Relaxed structures from a DFT study of interstitial Na at the Te core of the 30° Shockley partial in CdTe (F-43m)

They can include metastable forms and reference structures, such as a clean host or a free molecule. Learned potentials proposed many of the starting structures, and made any amorphous part.

The defect in the dipole's cell (Cd288NaTe288, charge +1), relaxed in r2SCAN:
577
Lattice="24.8616 -22.7179 1.0841 23.4425 22.7179 -1.3517 0 0 18.5481" pbc="T T T"
Te 14.403 10.832 -0.658
Cd 33.18 11.868 -0.676
Te 30.521 10.886 -0.557
Te 19.827 7.076 -0.479
Te 27.891 7.087 -0.455
Cd 30.546 8.06 -0.531
Te 22.481 10.853 -0.487
Cd 17.09 11.769 -0.547
Cd 25.159 11.802 -0.49
Te 17.119 14.629 -0.549
Te 25.168 14.64 -0.468
Cd 19.813 15.56 -0.474
Cd 27.845 15.601 -0.513
Cd 27.963 4.256 -0.356
Cd 22.507 8.011 -0.444
Te 19.874 18.411 -0.395
Te 27.882 18.437 -0.431
Cd 22.569 19.375 -0.379
Te 30.876 -0.511 -0.127
Cd 17.598 0.47 -0.079
Cd 25.523 0.468 -0.134
Cd 33.485 0.516 -0.127
Te 20.362 -4.253 0.128
Cd 31.101 -3.351 0.111
Cd 23.024 -3.31 0.061
Te 33.911 -8.038 0.243
Te 36.615 -4.21 0.205
Te 17.766 -8.031 0.341
Cd 36.596 -7.093 0.326
Cd 15.017 -3.358 0.29
Cd 12.415 -7.085 0.599
Te 12.366 -4.277 0.642
Cd 39.324 -3.382 0.605
Te 9.736 -8.033 0.716
Cd 7.128 -3.343 0.834
Te 47.587 -0.497 0.842
Te 39.586 -0.503 0.903
Cd 44.94 0.471 0.907
Te 7.187 -0.497 1.039
Cd 4.555 0.507 1.079
Te 4.88 3.331 1.318
Cd 7.595 4.259 1.337
Cd 39.954 4.378 1.32
Te 7.657 7.105 1.441
Te 39.932 7.179 1.401
Cd 37.229 0.761 1.568
Te 13.129 3.218 1.65
Te 37.252 3.515 1.637
Cd 10.366 7.997 1.584
Cd 34.54 8.13 1.622
Te 34.535 10.94 1.633
Cd 13.068 11.797 1.652
Cd 15.803 4.189 1.828
Te 15.769 7.048 1.752
Te 31.903 7.115 1.784
Cd 18.453 7.989 1.832
Te 18.444 10.842 1.778
Te 26.506 10.864 1.828
Cd 21.128 11.78 1.83
Cd 29.175 11.827 1.768
Te 21.15 14.628 1.845
Te 29.178 14.657 1.798
Cd 31.938 4.295 1.869
Te 23.866 7.08 1.882
Cd 26.535 8.029 1.863
Cd 23.834 15.581 1.854
Te 23.886 18.423 1.934
Cd 26.57 19.397 1.898
Te 21.281 3.303 1.954
Te 29.313 3.291 1.969
Cd 23.948 4.243 1.978
Cd 13.493 0.379 2.065
Te 26.874 -0.493 2.195
Te 34.868 -0.503 2.203
Cd 21.531 0.475 2.189
Cd 29.522 0.466 2.177
Te 18.885 -0.476 2.267
Cd 24.4 -18.443 2.438
Te 24.382 -4.256 2.386
Te 32.494 -4.268 2.444
Cd 19.01 -3.308 2.443
Cd 27.053 -3.327 2.378
Te 21.716 -19.419 2.51
Te 24.472 -15.608 2.526
Cd 27.157 -14.657 2.503
Te 27.178 -11.816 2.526
Cd 29.864 -10.889 2.545
Te 21.784 -8.026 2.542
Te 29.852 -8.041 2.499
Cd 24.457 -7.091 2.486
Cd 35.182 -3.372 2.488
Cd 19.176 -14.613 2.619
Te 35.244 -11.86 2.633
Cd 21.825 -10.855 2.567
Cd 32.537 -7.129 2.555
Te 16.365 -4.275 2.61
Te 19.147 -11.795 2.661
Te 37.942 -8.049 2.66
Cd 16.423 -7.092 2.668
Cd 13.773 -10.851 2.837
Te 13.756 -8.037 2.898
Cd 40.639 -7.152 2.851
Te 40.691 -4.286 2.922
Cd 43.405 -3.365 3.008
Cd 11.119 -3.294 3.015
Cd 8.41 -7.099 3.051
Te 8.442 -4.277 3.137
Te 43.586 -0.515 3.213
Cd 40.976 0.517 3.226
Cd 8.577 0.55 3.292
Te 3.248 -0.477 3.393
Te 11.163 -0.497 3.402
Cd 0.601 0.483 3.444
Te 41.185 3.318 3.622
Te 8.951 3.353 3.662
Cd 38.591 8.116 3.731
Cd 11.713 4.194 3.909
Te 11.703 7.054 3.916
Te 35.904 7.213 3.931
Cd 35.856 4.418 3.969
Te 14.406 10.836 3.982
Cd 33.182 11.858 3.965
Cd 14.401 7.968 4.065
Cd 30.546 8.056 4.106
Te 30.52 10.881 4.081
Cd 17.091 11.77 4.094
Cd 25.156 11.802 4.147
Te 17.118 14.629 4.089
Cd 27.845 15.606 4.124
Te 17.223 3.287 4.171
Te 33.287 3.319 4.195
Te 19.821 7.074 4.162
Te 27.89 7.084 4.182
Cd 22.5 8.009 4.196
Te 22.478 10.852 4.151
Te 25.168 14.641 4.169
Cd 19.81 15.558 4.164
Te 19.867 18.409 4.242
Te 27.888 18.44 4.203
Te 25.31 3.295 4.307
Cd 19.896 4.231 4.258
Cd 27.963 4.254 4.281
Cd 22.561 19.371 4.257
Te 14.904 -0.5 4.499
Te 22.875 -0.482 4.517
Te 30.875 -0.511 4.51
Cd 25.527 0.467 4.505
Cd 33.485 0.515 4.51
Cd 17.527 0.476 4.591
Cd 28.41 -18.445 4.73
Te 28.422 -4.269 4.706
Cd 31.099 -3.35 4.748
Cd 23.023 -3.313 4.699
Te 25.713 -19.403 4.751
Cd 20.428 -18.431 4.836
Te 28.491 -15.603 4.817
Cd 23.153 -14.648 4.85
Cd 25.835 -10.874 4.844
Te 25.808 -8.036 4.808
Cd 28.487 -7.113 4.812
Te 20.363 -4.255 4.764
Te 36.616 -4.211 4.842
Te 20.472 -15.604 4.928
Cd 31.189 -14.678 4.854
Te 23.155 -11.815 4.882
Te 31.215 -11.827 4.866
Te 33.913 -8.046 4.883
Cd 20.433 -7.082 4.862
Cd 15.021 -3.284 4.936
Cd 17.804 -10.856 4.988
Cd 33.91 -10.913 4.952
Te 17.77 -8.037 4.98
Cd 36.595 -7.095 4.963
Te 15.125 -11.791 5.14
Cd 12.419 -7.102 5.239
Cd 39.325 -3.382 5.243
Te 12.395 -4.293 5.323
Te 9.74 -8.045 5.359
Cd 7.127 -3.304 5.461
Te 39.591 -0.504 5.541
Te 47.562 -0.501 5.481
Cd 44.92 0.474 5.546
Te 7.223 -0.466 5.577
Cd 4.59 0.502 5.718
Cd 12.534 0.296 5.889
Te 4.879 3.33 5.962
Cd 7.6 4.25 5.998
Cd 39.953 4.378 5.956
Te 39.93 7.179 6.037
Te 7.661 7.1 6.095
Cd 37.232 0.758 6.204
Te 13.041 3.168 6.207
Cd 10.375 7.974 6.25
Te 37.253 3.512 6.273
Cd 34.539 8.124 6.261
Te 34.535 10.933 6.274
Cd 13.063 11.797 6.288
Te 15.742 6.979 6.386
Te 31.902 7.111 6.422
Te 18.431 10.816 6.415
Cd 29.171 11.822 6.404
Te 29.172 14.65 6.434
Cd 15.749 4.089 6.46
Cd 31.937 4.292 6.507
Te 23.864 7.076 6.517
Cd 18.415 7.955 6.47
Cd 26.532 8.025 6.499
Te 26.502 10.86 6.463
Cd 21.114 11.765 6.467
Te 21.142 14.615 6.481
Cd 23.825 15.573 6.49
Cd 26.561 19.39 6.527
Te 21.278 3.298 6.589
Te 29.313 3.289 6.607
Cd 23.943 4.239 6.615
Te 23.878 18.416 6.569
Te 26.876 -0.495 6.834
Te 34.87 -0.504 6.839
Cd 21.513 0.469 6.819
Cd 29.523 0.464 6.815
Te 18.871 -0.478 6.901
Te 24.381 -4.258 7.024
Cd 27.051 -3.329 7.015
Te 21.713 -19.418 7.147
Cd 24.398 -18.442 7.074
Cd 27.159 -14.659 7.138
Te 29.852 -8.045 7.135
Cd 24.455 -7.092 7.123
Te 32.493 -4.27 7.081
Cd 35.181 -3.373 7.125
Cd 18.992 -3.307 7.072
Te 24.472 -15.607 7.163
Te 27.178 -11.818 7.162
Cd 21.823 -10.855 7.204
Cd 29.866 -10.894 7.182
Te 21.782 -8.027 7.18
Cd 32.536 -7.13 7.19
Te 16.353 -4.27 7.248
Cd 19.176 -14.615 7.256
Te 35.246 -11.875 7.28
Te 19.146 -11.798 7.299
Te 37.94 -8.05 7.298
Cd 16.42 -7.079 7.297
Cd 13.776 -10.865 7.472
Te 13.762 -8.055 7.533
Cd 40.638 -7.153 7.489
Te 40.691 -4.286 7.561
Cd 43.405 -3.365 7.648
Cd 11.081 -3.24 7.642
Cd 8.403 -7.1 7.685
Te 8.424 -4.282 7.762
Te 43.586 -0.516 7.86
Cd 8.643 0.411 7.867
Cd 40.976 0.516 7.868
Te 3.229 -0.483 8.007
Cd 0.586 0.484 8.071
Te 11.221 -0.511 8.177
Te 8.936 3.263 8.304
Te 41.183 3.318 8.259
Cd 38.592 8.114 8.37
Cd 11.692 4.065 8.524
Cd 35.857 4.415 8.606
Te 11.711 6.964 8.56
Te 35.905 7.21 8.57
Te 14.401 10.82 8.614
Cd 33.176 11.856 8.601
Cd 14.386 7.95 8.682
Cd 30.543 8.053 8.743
Te 30.516 10.878 8.718
Cd 17.086 11.761 8.726
Te 17.117 14.622 8.725
Te 17.205 3.233 8.801
Te 33.288 3.317 8.833
Te 19.813 7.057 8.792
Te 27.887 7.082 8.82
Cd 22.49 7.998 8.828
Te 22.473 10.842 8.786
Cd 25.149 11.793 8.782
Te 25.159 14.632 8.804
Cd 19.809 15.556 8.8
Cd 27.835 15.595 8.757
Te 27.867 18.428 8.836
Te 25.308 3.293 8.944
Cd 19.861 4.208 8.881
Cd 27.96 4.252 8.918
Te 19.871 18.407 8.88
Cd 22.565 19.373 8.896
Te 14.853 -0.553 9.026
Te 22.87 -0.483 9.148
Te 30.877 -0.513 9.147
Cd 25.521 0.465 9.139
Cd 33.487 0.513 9.147
Cd 17.442 0.382 9.233
Te 28.422 -4.27 9.343
Cd 23.017 -3.314 9.335
Te 25.708 -19.404 9.389
Cd 28.404 -18.444 9.365
Te 25.808 -8.037 9.444
Cd 28.487 -7.113 9.446
Te 20.357 -4.255 9.396
Cd 31.099 -3.352 9.385
Cd 20.427 -18.433 9.474
Te 28.489 -15.603 9.456
Cd 31.187 -14.68 9.497
Cd 23.152 -14.648 9.486
Te 23.154 -11.815 9.518
Te 31.214 -11.828 9.507
Cd 25.834 -10.875 9.48
Te 33.911 -8.046 9.52
Cd 20.429 -7.08 9.499
Te 36.615 -4.211 9.48
Te 20.471 -15.605 9.566
Cd 17.801 -10.853 9.624
Cd 33.908 -10.91 9.587
Te 17.765 -8.035 9.613
Cd 36.594 -7.095 9.601
Cd 15.039 -3.259 9.61
Te 15.125 -11.793 9.781
Cd 12.416 -7.12 9.867
Te 12.406 -4.323 9.917
Cd 39.323 -3.383 9.88
Te 9.731 -8.047 9.996
Cd 7.108 -3.329 10.087
Te 7.137 -0.487 10.133
Te 47.581 -0.5 10.129
Te 39.587 -0.504 10.18
Cd 44.936 0.47 10.188
Cd 4.521 0.507 10.343
Te 4.868 3.327 10.605
Cd 7.587 4.236 10.585
Cd 39.953 4.377 10.595
Te 7.663 7.08 10.734
Te 39.93 7.178 10.677
Cd 37.229 0.758 10.848
Te 13.123 3.201 10.886
Te 37.252 3.512 10.912
Cd 10.377 7.965 10.852
Cd 34.538 8.124 10.897
Te 34.532 10.934 10.91
Cd 13.064 11.79 10.919
Te 15.766 7.032 11.017
Cd 29.168 11.819 11.041
Cd 15.802 4.168 11.075
Cd 31.938 4.291 11.144
Te 31.901 7.111 11.059
Cd 18.447 7.979 11.102
Cd 26.529 8.024 11.136
Te 18.441 10.834 11.051
Te 26.498 10.859 11.1
Cd 21.125 11.775 11.103
Te 21.149 14.624 11.119
Te 29.164 14.648 11.07
Cd 23.833 15.578 11.128
Cd 13.375 0.321 11.197
Te 21.271 3.299 11.217
Te 29.313 3.289 11.244
Cd 23.938 4.239 11.249
Te 23.86 7.076 11.153
Te 23.886 18.421 11.208
Cd 26.57 19.391 11.169
Cd 29.523 0.465 11.45
Te 18.886 -0.492 11.526
Te 26.876 -0.495 11.467
Te 34.867 -0.505 11.478
Cd 21.523 0.474 11.454
Cd 24.395 -18.443 11.712
Te 24.381 -4.258 11.658
Te 32.492 -4.27 11.718
Cd 19.013 -3.316 11.72
Cd 27.051 -3.329 11.65
Te 21.712 -19.42 11.784
Te 24.47 -15.607 11.8
Cd 27.154 -14.657 11.774
Te 27.175 -11.816 11.799
Cd 21.822 -10.856 11.84
Cd 29.862 -10.89 11.818
Te 21.782 -8.028 11.814
Te 29.85 -8.042 11.772
Cd 24.455 -7.092 11.759
Cd 32.536 -7.131 11.829
Cd 35.181 -3.373 11.762
Cd 19.175 -14.615 11.892
Te 35.246 -11.884 11.91
Te 19.145 -11.797 11.935
Te 37.94 -8.056 11.933
Cd 16.418 -7.106 11.941
Te 16.373 -4.293 11.889
Cd 13.774 -10.866 12.113
Cd 40.637 -7.155 12.124
Te 13.755 -8.056 12.176
Te 40.691 -4.288 12.197
Cd 11.077 -3.345 12.221
Cd 8.392 -7.103 12.32
Cd 43.406 -3.367 12.284
Cd 8.57 0.434 12.334
Te 8.397 -4.282 12.401
Te 43.587 -0.517 12.495
Cd 40.977 0.516 12.504
Te 11.141 -0.578 12.622
Te 3.264 -0.482 12.679
Cd 0.614 0.479 12.725
Te 8.975 3.293 12.94
Te 41.184 3.318 12.897
Cd 38.591 8.115 13.009
Cd 11.757 4.19 13.131
Cd 35.857 4.417 13.244
Te 11.717 7.036 13.205
Te 35.904 7.212 13.207
Cd 33.178 11.863 13.237
Cd 14.414 7.973 13.322
Te 14.407 10.839 13.254
Te 17.22 3.262 13.432
Te 19.821 7.067 13.432
Cd 30.545 8.057 13.379
Te 22.481 10.851 13.424
Te 30.519 10.882 13.354
Cd 17.094 11.772 13.363
Cd 25.158 11.806 13.421
Te 17.119 14.63 13.362
Te 25.173 14.646 13.443
Cd 19.813 15.559 13.438
Cd 27.851 15.616 13.397
Te 33.288 3.318 13.47
Cd 19.889 4.22 13.523
Te 27.889 7.085 13.455
Cd 22.5 8.008 13.468
Te 19.873 18.41 13.517
Te 27.9 18.454 13.476
Cd 22.568 19.372 13.534
Te 25.308 3.295 13.577
Cd 27.961 4.254 13.554
Te 14.863 -0.513 13.75
Te 22.879 -0.484 13.781
Te 30.875 -0.511 13.784
Cd 17.495 0.427 13.823
Cd 25.53 0.468 13.776
Cd 33.485 0.515 13.785
Te 25.709 -19.405 14.026
Cd 28.398 -18.437 14.007
Te 20.368 -4.26 14.043
Te 28.421 -4.267 13.979
Cd 23.027 -3.315 13.973
Cd 31.098 -3.349 14.021
Cd 20.427 -18.432 14.111
Te 28.487 -15.598 14.093
Cd 31.184 -14.676 14.127
Cd 23.15 -14.648 14.124
Te 31.214 -11.827 14.14
Cd 25.831 -10.873 14.116
Te 25.806 -8.034 14.081
Cd 20.436 -7.087 14.137
Cd 28.485 -7.11 14.083
Te 36.615 -4.213 14.116
Te 20.47 -15.605 14.203
Te 23.153 -11.814 14.156
Cd 33.911 -10.919 14.22
Te 33.913 -8.052 14.155
Cd 36.594 -7.098 14.235
Cd 15.013 -3.298 14.188
Cd 17.804 -10.861 14.264
Te 17.771 -8.042 14.255
Te 15.125 -11.792 14.421
Cd 12.416 -7.107 14.51
Cd 39.324 -3.383 14.516
Te 9.732 -8.038 14.629
Te 12.383 -4.3 14.557
Cd 7.132 -3.262 14.735
Te 39.587 -0.505 14.816
Te 47.578 -0.501 14.764
Te 7.304 -0.417 14.834
Cd 44.933 0.471 14.823
Cd 4.642 0.499 14.982
Na 10.534 1.3 14.971
Te 4.883 3.334 15.233
Cd 39.954 4.378 15.232
Cd 7.593 4.254 15.253
Te 39.931 7.179 15.314
Te 7.664 7.097 15.364
Cd 37.23 0.759 15.483
Te 13.126 3.198 15.543
Te 37.253 3.513 15.549
Cd 10.374 7.976 15.527
Cd 34.539 8.129 15.534
Te 34.534 10.939 15.546
Cd 13.065 11.798 15.561
Cd 15.847 4.174 15.725
Te 15.762 7.032 15.663
Te 31.902 7.114 15.695
Cd 18.447 7.981 15.741
Te 18.442 10.836 15.689
Te 26.506 10.866 15.737
Cd 21.127 11.777 15.741
Cd 29.175 11.83 15.677
Te 29.177 14.661 15.708
Cd 31.937 4.294 15.781
Te 23.868 7.08 15.79
Cd 26.537 8.031 15.772
Te 21.152 14.626 15.756
Cd 23.836 15.581 15.764
Te 23.893 18.424 15.845
Cd 26.578 19.396 15.804
Te 21.281 3.302 15.859
Te 29.312 3.291 15.88
Cd 23.949 4.243 15.887
Te 18.89 -0.484 16.137
Te 26.875 -0.493 16.108
Te 34.868 -0.504 16.115
Cd 13.55 0.31 16.08
Cd 21.535 0.475 16.083
Cd 29.523 0.467 16.089
Te 24.384 -4.257 16.299
Cd 27.054 -3.327 16.29
Te 21.713 -19.419 16.421
Cd 24.397 -18.443 16.35
Te 24.469 -15.608 16.437
Cd 27.151 -14.653 16.412
Te 27.175 -11.813 16.435
Te 29.85 -8.039 16.407
Cd 24.457 -7.092 16.399
Te 32.493 -4.268 16.353
Cd 35.182 -3.373 16.398
Cd 19.008 -3.314 16.354
Cd 19.176 -14.616 16.532
Cd 21.825 -10.856 16.48
Cd 29.861 -10.887 16.451
Te 21.785 -8.028 16.456
Cd 32.536 -7.128 16.46
Te 16.359 -4.276 16.499
Te 35.247 -11.876 16.552
Te 19.148 -11.798 16.576
Te 37.941 -8.05 16.571
Cd 16.419 -7.094 16.57
Cd 13.774 -10.856 16.75
Te 13.755 -8.043 16.815
Cd 40.639 -7.152 16.762
Te 40.692 -4.285 16.834
Cd 43.406 -3.365 16.921
Cd 11.087 -3.231 16.853
Cd 8.405 -7.082 16.955
Te 8.426 -4.257 17.033
Te 43.587 -0.516 17.131
Cd 40.977 0.516 17.14
Te 3.28 -0.476 17.28
Cd 8.527 0.394 17.31
Cd 0.625 0.481 17.346
Te 11.188 -0.507 17.452
Te 41.185 3.318 17.534
Te 8.956 3.27 17.567
Cd 38.592 8.119 17.645
Cd 11.727 4.105 17.846
Te 11.712 6.987 17.845
Te 35.905 7.214 17.842
Cd 35.857 4.42 17.88
Cd 14.391 7.965 17.971
Te 17.23 3.283 18.091
Te 33.288 3.319 18.106
Te 25.31 3.297 18.218
Cd 19.905 4.233 18.164
Te 14.984 -0.545 18.432
Te 22.869 -0.479 18.423
Cd 28.406 -18.439 18.637
Te 28.424 -4.267 18.618
Te 25.715 -19.404 18.661
Cd 20.428 -18.433 18.749
Te 28.485 -15.599 18.726
Te 25.81 -8.035 18.719
Cd 28.489 -7.111 18.722
Te 20.472 -15.606 18.841
Cd 31.177 -14.666 18.758
Cd 23.153 -14.648 18.762
Te 23.156 -11.815 18.794
Te 31.212 -11.818 18.774
Cd 25.835 -10.873 18.756
Cd 20.433 -7.082 18.775
Cd 17.803 -10.851 18.899
Cd 33.906 -10.9 18.854
Te 15.125 -11.787 19.056
